DFT results

1. tetragonal (P42/nmc) Hf0.5Zr0.5O2 with Gd on 6.25% of the cation sites and compensating vacancies on 1.56% of the O sites, clamped to the polar phase's (111) plane at -2% biaxial strain, in its own lowest orientation, one quasi-random Hf15Zr15Gd2O63 cell: r2SCAN meta-GGA (remark: the same calculation in r2SCAN+rVV10 missed its lab check; the tetragonal cell is distorted, and is tetragonal only on average) mean strain-clamped static permittivity, electronic plus ionic 28.9, static relative permittivity perpendicular to the film plane, strain held fixed, 4-fold axis inclined about 55° to the normal 30.2, lowest eigenvalue of the clamped static dielectric tensor 20.0, intermediate principal component of the static permittivity tensor (clamped) 31.7, largest eigenvalue of the static dielectric tensor at fixed strain 34.9
2. Ce-alloyed polar Pca2₁ Hf₀.₅Zr₀.₅O₂ with Ce on 6.25% of cation sites, film orientation (001), +1% biaxial strain, Hf₁₅Zr₁₅Ce₂O₆₄ simulation cell, one quasi-random structure: r²SCAN+rVV10 (remark: not checked against measurements) mean strain-clamped static permittivity, electronic plus ionic 25.2, film k value (static, out-of-plane, fixed strain) 26.3, mean optical dielectric constant 5.03, clamped static relative permittivity along a (long axis) 21.7, ε22(0), electronic plus ionic, at fixed strain 27.6, εc at fixed strain (static, polar axis) 26.3
3. RP Ba₃Ti₂O₇, (001) film at +2% biaxial strain, space group Fmm2, the ideal Ruddlesden-Popper cell's axes a ≤ b, single domain at 0 K and fixed strain: DFT (PBEsol) (remark: the same calculation in r2SCAN+rVV10 missed its lab check; the cell is polar, so this may be a frozen ferroelectric's response) Tr(ε_static)/3 31.4, static relative permittivity along the film normal 24.3, static dielectric constant along a 35.0, εb(0) 35.0, static dielectric constant along c 24.3
4. monoclinic (P21/c) HfO2 with Ti on 6.25% of the cation sites, clamped to the polar phase's (001) plane at +1% biaxial strain, in its own lowest orientation, one quasi-random Hf30Ti2O64 cell: DFT-LDA (remark: not checked against measurements) mean strain-clamped static permittivity, electronic plus ionic 19.2, static εzz at fixed strain, z along the film normal, the long axis along z and the twofold axis normal to z 15.5, mean optical dielectric constant 5.15, lowest eigenvalue of the clamped static dielectric tensor 15.1, intermediate principal component of the static permittivity tensor (clamped) 20.7, largest eigenvalue of the static dielectric tensor at fixed strain 21.8